DFT results

Q: What does HSE06 on r2SCAN geometries give for one impact of a neutral 50 eV Ar atom on (100)-oriented Si0.5Ge0.5 (2×1 surface reconstruction, termination of 1 Cl/dimer atom) (incident along the normal, aimed at a point 0.1 Å from the middle of the widest gap between the top atoms, on a line that passes 1.85 Å from Ge 1.2 Å below the top and 0.23 Å from Ge 2.5 Å below the top, slab at 0 K, at the moment of the greatest force on the projectile) (remark: not checked against measurements; one trajectory, not a mean)?
A: The E_pot relative to the resting slab plus the isolated projectile is 34.41 eV.

Task: estimate the r²SCAN result for one impact of a neutral 75 eV Ar atom on clean Si(100)-p(2×2) with buckled dimers (impact along the surface normal, target point offset 0.1 Å from the highest Si, initial lateral distances 0.10 Å to top Si and 1.82 Å to subsurface Si (1.4 Å deep), substrate temperature 0 K, at the time of maximum force on the incident particle) (remark: not checked against measurements; one trajectory, not a mean).
Answer: E_pot relative to the resting slab plus the isolated projectile 29.70 eV

Task: estimate the PBEsol on r2SCAN geometries result for one impact of a neutral 15 eV Ar atom on uncovered Cu(111) substrate (impact along the surface normal, target point offset 0.1 Å from the highest Cu, initial lateral distances 0.10 Å to top Cu and 1.36 Å to subsurface Cu (2.1 Å deep), substrate temperature 0 K, at the time of maximum force on the incident particle) (remark: not checked against measurements; one trajectory, not a mean).
Answer: E_pot relative to the resting slab plus the isolated projectile 9.57 eV

Q: What does RPBE on r2SCAN geometries give for one impact of a neutral 25 eV Ar atom on uncovered W(110) substrate (incident along the normal, on a line that passes 1.57 Å from W at the top and 1.69 Å from W at the top, slab at 0 K, at the moment of the greatest force on the projectile) (remark: not checked against measurements; one trajectory, not a mean)?
A: The E_pot relative to the resting slab plus the isolated projectile is 16.59 eV.

Q: What does RPBE on r2SCAN geometries give for one impact of a neutral 25 eV H atom on monolayer of MoS2 (incident along the normal, on a line that passes 1.44 Å from S at the top and 1.89 Å from S at the top, slab at 0 K, at the moment of the greatest force on the projectile) (remark: not checked against measurements; one trajectory, not a mean)?
A: The E_pot relative to the resting slab plus the isolated projectile is 0.78 eV.

Task: estimate the PBEsol on r2SCAN geometries result for one impact of a neutral 48 eV Ar atom on (0001) graphite surface (incident along the normal, aimed at a point 0.1 Å from the highest C atom, on a line that passes 0.10 Å from C at the top and 1.36 Å from C at the top, slab at 0 K, at the moment of the greatest force on the projectile) (remark: not checked against measurements; one trajectory, not a mean).
Answer: E_pot relative to the resting slab plus the isolated projectile 20.77 eV

Q: What does r²SCAN give for one impact of a neutral 35 eV Ar atom on bare monoclinic HfO2(-111) (incident along the normal, aimed at a point 0.1 Å from the highest Hf atom, on a line that passes 1.69 Å from O at the top and 0.10 Å from Hf 0.9 Å below the top, slab at 0 K, at the moment of the greatest force on the projectile) (remark: not checked against measurements; one trajectory, not a mean)?
A: The E_pot relative to the resting slab plus the isolated projectile is 28.75 eV.

Task: estimate the r2SCAN+rVV10 on r2SCAN geometries result for one impact of a neutral 25 eV F atom on bare Mo(110) (incident along the normal, on a line that passes 0.87 Å from Mo at the top and 0.84 Å from Mo 2.1 Å below the top, slab at 0 K, at the moment of the greatest force on the projectile) (remark: not checked against measurements; one trajectory, not a mean).
Answer: E_pot relative to the resting slab plus the isolated projectile 10.69 eV